Formula & Symmetry & Case & Theory & Average volume per atom [Å^3/atom] \\
\hline
SnGeO4 & Cmmm & 1 + 1 superlattice & PBEsol & 11 \\
WNbSe$_{2}$S$_{2}$ & P-6m2, hexagonal & superlattice, 4/4 stacking & GFN1-xTB (tight binding) & 18 \\
GaSc$_{2}$N$_{3}$ & I4/mmm, tetragonal & - & SevenNet-0 (machine-learned potential) & 11 \\
Zn4TeSSe2 & P3m1 & 2 + 2 superlattice & r²SCAN & 23 \\